Computed values

compound & space group & case & functional & result \\
\hline
Cs3KNiO4 & Cm & - & DFT (PBEsol) & net spin moment 0.22 μB per atom \\
Sn3SiGe2N8 & Cm & - & GLLB-SC & reciprocal of the direction-averaged inverse hole effective mass 0.824 m₀ \\
SrNi4Cu8 & I4/mmm & Co substituting for Cu (9-fold site), 12.5% Co & MS-B86bl & mean density of states in a window of roughly ±0.4 eV centred on E$_{F}$ 0.640 states/eV per atom; spin polarization P close to the Fermi level -30.49 %; total spin moment per cell 2.866 μB; largest on-site spin moment 1.935 μB \\
La$_{4}$NP$_{2}$Bi & No. 63 & neutral vacant lanthanum site (next to 2 N), 32-atom cell & mBEEF & mean density of states in a window of roughly ±0.4 eV centred on E$_{F}$ 0.177 states/eV per atom \\
CuHfNS & R-3m & - & hybrid DFT (HSE06) & E$_{f}$ -1.23 eV/atom \\
InGa3PAs3 & P1 & (010) surface, 8.1 Å film & hybrid DFT (HSE06) & ionization potential 5.46 eV \\
Nb$_{2}$Pd$_{9}$In & No. 123 & - & DFT (r2SCAN) & length of lattice vector a 3.954 Å; lattice constant c 11.95 Å \\
ScNiC$_{2}$ (1 0 0) & No. 129 & 5.0 Å film & DFT (r2SCAN) & vacuum work function 3.77 eV \\
CrB-type yttrium monosilicide & No. 63 & platinum dopant on an yttrium site, 25% Pt & r2SCAN+SOC & mean density of states in a window of roughly ±0.4 eV centred on E$_{F}$ 0.507 states/eV per atom \\
hexagonal GST-147 & - & platinum dopant on a germanium site, 1 in 4 & vdW-DF3-opt1 & substitution energy E$_{sub}$ 0.43 eV \\
SrPtAl$_{6}$ & No. 123 & neutral interstitial hydrogen, 32-atom cell & vdW-DF-C09 & mean density of states in a window of roughly ±0.4 eV centred on E$_{F}$ 0.279 states/eV per atom \\
Au$_{3}$Ag$_{2}$ & No. 83 & neutral silver-on-gold antisite (next to 8 Ag and 4 Au), 30-atom cell & DFT (PBEsol) & mean density of states in a window of roughly ±0.4 eV centred on E$_{F}$ 0.248 states/eV per atom \\